Calculated properties

With PET-OMat-S (machine-learned potential), we obtain for NiCu₃Mg₂ (P-3m1) (remark: without LO-TO splitting) a maximum zone-center phonon frequency (no LO-TO splitting) of 274 cm⁻¹.
Calculations on AgCuTl₂S₄ (I-42m) with SG4 (remark: without LO-TO splitting) yield a maximum zone-center phonon frequency (no LO-TO splitting) of 290 cm⁻¹.
Calculations on MgTlBi (F-43m) with LDA (remark: without LO-TO splitting) yield a maximum zone-center phonon frequency (no LO-TO splitting) of 192 cm⁻¹.
With r²SCAN, we obtain for CsKSe (C2/m) (constrained to the CsTlSe lattice) (remark: without LO-TO splitting) a maximum zone-center phonon frequency (no LO-TO splitting) of 171 cm⁻¹.
With SevenNet-l3i5+D3(BJ) (machine-learned potential), we obtain for AgTaO₃ (R-3c) (remark: without LO-TO splitting) a maximum zone-center phonon frequency (no LO-TO splitting) of 899 cm⁻¹.
Calculations on B₂NP (P-4m2) (+1.5% (110) biaxial strain) with PET-OMat-S (machine-learned potential) (remark: without LO-TO splitting) yield a maximum zone-center phonon frequency (no LO-TO splitting) of 931 cm⁻¹.
Calculations on Ba2AuN (R-3m) with PET-OMat-S (machine-learned potential) (remark: without LO-TO splitting) yield a maximum zone-center phonon frequency (no LO-TO splitting) of 311 cm⁻¹.
With MACE-MPA-0+D3(BJ) (machine-learned potential), we obtain for CuAlTe₂ (I-42d) (-3% (100) biaxial strain) (remark: without LO-TO splitting) a maximum zone-center phonon frequency (no LO-TO splitting) of 317 cm⁻¹.